crystal, space group, system, method, substitutional energy [eV]
Cd2Zn4S3Te3, P3m1, "Hg substituting for Cd (next to 3 S and 1 Te), 1 in 8", r2SCAN meta-GGA, 1.10